Within DFT-LDA, tetragonal Cu4YZn2 (space group #139) is found to have a volume per atom of 13.5 Å³ per atom.